Crystal; Space group; System; Theory; Surface energy [J/m²]
cubic W3Ni2N (321); P4132, No. 213; spin polarisation off; r2SCAN; 3.15